Computed values

At the r2SCAN+D3(BJ) level, zinc sulfide (ZnS) (R-3m, No. 166) shows a highest zone-centre vibration of the computed cell of 370.1 cm⁻¹.